[PBE+D3(BJ)] rhombohedral Bi2Se3: lattice parameter along the a axis = 4.144 angstrom, c = 28.42 angstrom, ρ = 7.716 g/cm3, mean NN distance = 2.905 angstrom, mean interlayer distance = 9.475 angstrom [experiment: a = 4.14, c = 28.7 Å (tetradymite, 298 K), density = 7.51 g/cm³ (298 K)]
[PBEsol] ordered Cd0.5Zn0.5Te [P-4m2]: lattice parameter along the a axis = 4.427 angstrom, c = 6.321 angstrom
[rev-vdW-DF2] graphite (C) [P63/mmc]: lattice parameter along the a axis = 2.466 angstrom, c = 6.614 angstrom, ρ = 2.291 g/cm3, mean NN distance = 1.424 angstrom, mean interlayer distance = 3.307 angstrom [experiment: a = 2.456, c = 6.706 Å (graphite), density = 3.52 g/cm³ (hexagonal diamond (lonsdaleite, 2H), theoretical density from lattice constants)]
[PBEsol] Ti3NbCN3 [R3m]: lattice parameter along the a axis = 3.020 angstrom, c = 29.63 angstrom
[r2SCAN] ordered Sc0.75In0.25N [P2/c], Ca-for-Sc substitution (site 3 of 3), 16.7% Ca substitution: lattice parameter along the a axis = 5.635 angstrom, b-axis length = 6.481 angstrom, c = 5.664 angstrom, mean dopant–neighbour distance over the 6 closest atoms = 2.366 angstrom, per-atom volume change ΔV/V_0 = 3.148 %
[PBEsol] palladosilicide (Pd2Si): lattice parameter along the a axis = 6.467 angstrom, c = 3.450 angstrom [experiment: a = 6.49, c = 3.43 Å (C22)]
[PBE] γ′-Fe4C: lattice parameter along the a axis = 3.765 angstrom, ρ = 7.322 g/cm3, mean NN distance = 2.039 angstrom, average nearest-neighbor distance around C (CN = 6) = 1.883 angstrom
[PBE] ordered CdS0.75Se0.25 [P-43m], Cl-for-S substitution, site fraction 1/12: lattice parameter along the a axis = 6.043 angstrom, mean dopant–neighbour distance over the 4 closest atoms = 2.845 angstrom, per-atom volume change ΔV/V_0 = 2.045 %
[PBE+D3(BJ)] TaMoS3Se [P3m1]: lattice parameter along the a axis = 3.257 angstrom, c = 12.15 angstrom
[PBE] rock-salt AlN: lattice parameter along the a axis = 4.078 angstrom, ρ = 4.015 g/cm3, mean NN distance = 2.039 angstrom, min. internuclear distance = 2.039 angstrom [experiment: a = 4.045 Å (rock-salt (B1), X-ray powder diffraction); AlN (hexagonal, P63mc): density = 3.25 g/cm³ (293 K)]
[PBEsol] Ga2AlP3 [P63mc], Si-for-P substitution (next to 3 Al and 1 Ga), site fraction 1/18: lattice parameter along the a axis = 3.840 angstrom, c = 19.11 angstrom, mean dopant–neighbour distance over the 4 closest atoms = 2.400 angstrom, per-atom volume change ΔV/V_0 = 0.602 %
[PBE] NiAg [R-3m], Zn-for-Ag substitution, site fraction 1/16: lattice parameter along the a axis = 2.733 angstrom, c = 13.15 angstrom, mean dopant–neighbour distance over the 12 closest atoms = 2.674 angstrom, per-atom volume change ΔV/V_0 = -0.967 %
[r2SCAN] ordered Ba0.25Sr0.75F2 [Pm-3m]: lattice parameter along the a axis = 5.897 angstrom
[rev-vdW-DF2] CuSnO2 [P4mm]: lattice parameter along the a axis = 3.828 angstrom, c = 4.360 angstrom
[rev-vdW-DF2] TiBr3 [R-3]: lattice parameter along the a axis = 6.324 angstrom, c = 18.57 angstrom [experiment: a = 6.46, c = 18.64 Å (DO5)]
[r2SCAN] AgCu [P4/nmm], Cd substituting for Cu, 6.25% Cd: lattice parameter along the a axis = 2.838 angstrom, c = 7.301 angstrom, mean dopant–neighbour distance over the 12 closest atoms = 2.766 angstrom, per-atom volume change ΔV/V_0 = 2.050 %
[PBEsol] Sn3N4 [P31c], Ge-for-Sn substitution (site 1 of 2), site fraction 1/12: lattice parameter along the a axis = 9.032 angstrom, c = 6.525 angstrom, mean dopant–neighbour distance over the 4 closest atoms = 1.871 angstrom, per-atom volume change ΔV/V_0 = -2.473 %
[PBE] La2CuSi [P4/mmm]: lattice parameter along the a axis = 3.639 angstrom, c = 7.528 angstrom, ρ = 6.153 g/cm3, mean NN distance = 3.184 angstrom, min. internuclear distance = 3.179 angstrom
[r2SCAN] B-Ta2O5 [C2/c], N substituting for O (site 1 of 3), 10% N: lattice parameter along the a axis = 13.01 angstrom, b-axis length = 4.878 angstrom, c = 5.549 angstrom, mean dopant–neighbour distance over the 2 closest atoms = 1.985 angstrom, per-atom volume change ΔV/V_0 = 1.646 %
[PBEsol] CuGaPCl [I212121], Zn substituting for Cu, 25% Zn: lattice parameter along the a axis = 5.493 angstrom, b-axis length = 5.642 angstrom, c = 10.86 angstrom, mean dopant–neighbour distance over the 2 closest atoms = 2.292 angstrom, per-atom volume change ΔV/V_0 = 4.111 %
[PBEsol] FePtNi [P3m1]: lattice parameter along the a axis = 2.641 angstrom, c = 6.249 angstrom
[r2SCAN] PtAgCu2 [Pmm2], Mn-for-Cu substitution (next to 2 Ag, 6 Cu and 4 Pt), 12.5% Mn substitution: lattice parameter along the a axis = 2.771 angstrom, b-axis length = 3.761 angstrom, c = 5.453 angstrom, mean dopant–neighbour distance over the 12 closest atoms = 2.709 angstrom, per-atom volume change ΔV/V_0 = 1.379 %
[PBE] MgGeN2 [R3m]: lattice parameter along the a axis = 3.234 angstrom, c = 16.32 angstrom
[PBEsol] ordered Rb0.5K0.5AsF6 [P-1], Ge-for-As substitution, site fraction 1/4: lattice parameter along the a axis = 5.009 angstrom, b-axis length = 5.010 angstrom, c = 10.05 angstrom, mean dopant–neighbour distance over the 6 closest atoms = 1.808 angstrom, per-atom volume change ΔV/V_0 = 0.665 %